Calculated properties

[r2SCAN meta-GGA] Sr2BeSi2O7 (C2/c, No. 15): incompressibility = 103 GPa
[a learned potential, on a structure that it relaxed and DFT didn't] TiFeSb (F-43m, No. 216), partner: sapphire(0001): adhesion energy per unit area on α-Al2O3(0001) from a machine-learned interatomic potential (MLIP-optimized geometry, no DFT optimization) = 2.54 J m-2, adhesion-to-cohesion ratio on sapphire(0001) from a machine-learned interatomic potential (structure optimised by the potential, not by DFT) = 0.69
[r2SCAN+rVV10] P63/mmc BaNiO3(10-10) covered by P42/mnm TiO2(101): work of separation = 0.777 J m-2, minimum interfacial distance = 2.19 angstrom
[r2SCAN+rVV10] P63mc MgTe(10-10) covered by Fm-3m MgSe(100), fit 2: work of separation = 0.485 J m-2, minimum interfacial distance = 2.67 angstrom, interface dipole potential = -0.947 eV
[r2SCAN+rVV10] I-42d CuAlS2(101) covered by Pm-3m SrTiO3(110): work of separation = 1.39 J m-2, minimum interfacial distance = 1.77 angstrom, interface dipole potential = -1.56 eV
[r2SCAN+rVV10] R-3m PtCoO2(01-12) on F-43m InSb(110) (remark: this method failed a lab check: work of separation): work of separation = 1.00 J m-2
[r2SCAN+rVV10] P63/mmc Hf(10-11) covered by Fm-3m Pt(111), fit 3: work of separation = 6.01 J m-2, minimum interfacial distance = 2.51 angstrom, interfacial contact potential = 1.84 eV
[r2SCAN+rVV10 with HSE06 band edges] Fm-3m BaO(100)/Amm2 BaTiO3(100) heterojunction: valence band offset (BaO relative to BaTiO3) = 0.167 eV, conduction band offset (BaO relative to BaTiO3) = -0.122 eV
[r2SCAN+rVV10] I4/mcm Mo2B(001) on Fm-3m TbN(100): minimum interfacial distance = 2.11 angstrom, interface dipole potential = 2.13 eV
[r2SCAN+rVV10 with HSE06 band edges] Fm-3m NaCl(100)/P-43m Cu3VSe4(100) heterojunction: valence band offset (NaCl relative to Cu3VSe4) = -2.94 eV, conduction band offset (NaCl relative to Cu3VSe4) = 2.05 eV
[r2SCAN+rVV10] Pm-3n W(110) on Amm2 KNbO3(010) (remark: this method failed a lab check: work of separation): work of separation = 1.78 J m-2
[r2SCAN+rVV10] Fm-3m TaN(100) on Fm-3m NaF(100): minimum interfacial distance = 2.28 angstrom, interface dipole potential = 2.86 eV
[r2SCAN+rVV10 with HSE06 band edges] Cmm2 V2MoO8(010)/Pnma MoO3(100) heterojunction: valence band offset (V2MoO8 relative to MoO3) = 1.92 eV, conduction band offset (V2MoO8 relative to MoO3) = 0.661 eV
[r2SCAN+rVV10 with HSE06 band edges] Ta2Se/ML Sb2Te3 (remark: this method failed a lab check: a barrier's change between two contacts, against spectra): Schottky barrier Φn = -0.248 eV, Schottky barrier Φp = 0.982 eV
[DFT (PBEsol)] Sc2Ti2V3W5B8C4 (Amm2, No. 38): net magnetization = 0.00 μB per atom
[HSE06 with spin-orbit coupling where it matters, at 300 K] Ga7AlSb8 (F-43m): n-type DOS effective mass md* at the HSE06 level = 0.06 m₀
[DFT (PBEsol)] Ti8VReOs2B12 (Pmmm, No. 47): net magnetization = 0.00 μB per atom
[r2SCAN+rVV10] Pn-3m Cu2O(111) covered by P-3m1 MgCl2(0001): work of separation = 0.255 J m-2, minimum interfacial distance = 2.86 angstrom, interface dipole potential = -0.615 eV
[r2SCAN+rVV10] Fm-3m LiF(100) on P42/nmc ZrO2(001), fit 2: work of separation = 0.550 J m-2, minimum interfacial distance = 1.93 angstrom, interface dipole potential = -1.10 eV
[r2SCAN+rVV10 with HSE06 band edges] Fm-3m KCl(110)/F-43m AlSb(110) heterojunction, fit 2: valence band offset (KCl relative to AlSb) = -4.61 eV, conduction band offset (KCl relative to AlSb) = 0.428 eV
[r2SCAN+rVV10] Fm-3m LiBr(110) on P42/mnm SnO2(110): work of separation = 0.888 J m-2, minimum interfacial distance = 1.83 angstrom, interface dipole potential = -0.985 eV
[r2SCAN+rVV10] R-3m B6P(0001) covered by Im-3m Fe(110), fit 3 (remark: this method failed a lab check: work of separation): work of separation = 4.21 J m-2
[r2SCAN+rVV10 with HSE06 band edges] Fm-3m CaO(100) with a Fm-3m Cu(100) overlayer (remark: this method failed a lab check: a barrier's change between two metals on one substrate): Schottky barrier Φn = 2.49 eV, Schottky barrier Φp = 2.82 eV
[r2SCAN+rVV10] Pnnm FeP2(101) covered by Pa-3 PtP2(100): work of separation = 3.45 J m-2, minimum interfacial distance = 2.18 angstrom, interface dipole potential = 0.530 eV
[r2SCAN+rVV10] I-42d CuInSe2(103) covered by Fm-3m SrO(100): work of separation = 0.520 J m-2, minimum interfacial distance = 1.86 angstrom, interface dipole potential = -1.78 eV
[r2SCAN+rVV10] Fm-3m KBr(110) covered by Fm-3m LiF(100), fit 2: work of separation = 0.239 J m-2, minimum interfacial distance = 2.78 angstrom, interface dipole potential = -0.0638 eV
[r2SCAN+rVV10] Fm-3m NaCl(100) covered by Fd-3m MgCu2(100): minimum interfacial distance = 2.66 angstrom, interface dipole potential = 1.38 eV
[r2SCAN meta-GGA] Ti4Ta9V5Ge6C12 (P3m1): incompressibility = 222 GPa
[r2SCAN+rVV10 with HSE06 band edges] P63/mmc BN(0001)/P-3m1 CaMg2N2(0001) heterojunction: valence band offset (BN relative to CaMg2N2) = -2.82 eV, conduction band offset (BN relative to CaMg2N2) = -0.612 eV
[r2SCAN+rVV10] Fd-3m NdPt2(110) on P-4m2 InGaP2(112) [zincblende (110)] (remark: this method failed a lab check: work of separation): work of separation = 2.16 J m-2
[r2SCAN+rVV10] P-3m1 SrMg2N2(0001) covered by P-3m1 CaMg2N2(0001): work of separation = 2.36 J m-2, minimum interfacial distance = 2.22 angstrom, interface dipole potential = 0.156 eV
[r2SCAN+rVV10] R-3m RbHoSe2(10-14) covered by F-43m CdSe(110): work of separation = 0.540 J m-2, minimum interfacial distance = 2.71 angstrom, interface dipole potential = 1.29 eV